{"compound": "AlN (10-10) surface, otherwise clean", "system": "reaction Ga(CH3)3(g) + NH2* → NH(Ga(CH3)2)* + CH4(g) (exchange with a surface group; the two bonds swap partners) at a surface Al atom, H* on an N next to the site, 1.23 nm² cell", "method": "rev-vdW-DF2//r2SCAN+rVV10", "remark": "not checked against measurements; includes a rearrangement after desorption; other bonds change too; the reference surface relaxed to a lower form; the surface rearranged as it relaxed", "desorption energy of the gaseous product [eV]": -0.46}
{"compound": "hydroxylated m-HfO2(-111) (2.3 terminal OH nm⁻², 2.3 bridging OH nm⁻²)", "system": "reaction O-H* + O-SiH(NMe2)2* → (O)2SiH(NMe2)* + HNMe2 (later ligand exchange; following O-H* + SiH(NMe2)3 → O-SiH(NMe2)2* + HNMe2; the grafted Si is bonded to one O of the surface), cell area 1.31 nm²", "method": "RPBE//r2SCAN+rVV10", "remark": "not checked against measurements; includes a rearrangement after desorption; other bonds change too; the by-product is still bonded", "desorption energy of the gaseous product [eV]": -0.94}
{"compound": "AlOF in amorphous form", "system": "ligand transfer F* + B(CH3)3 → CH3* + BF(CH3)2, which hands CH3 to a top Al atom (originally bonded to 4 F and 2 O), 1.39 nm² supercell", "method": "HSE06-D3(BJ)//r2SCAN+rVV10", "remark": "not checked against measurements; includes a rearrangement after desorption; one site of one small amorphous model; the starting site has a lower form", "desorption energy of the gaseous product [eV]": -0.36}
{"compound": "H-terminated Ge(110) (one H per surface Ge atom)", "system": "etch step (*Ge)(*GeH)2GeH + Br(g) → (*Ge)(*GeH)2Ge• + HBr(g) (Br• taking H), cell area 1.36 nm²", "method": "HSE06-D3(BJ)//r2SCAN+rVV10", "remark": "not checked against measurements; other bonds change too", "desorption energy of the gaseous product [eV]": 0.34}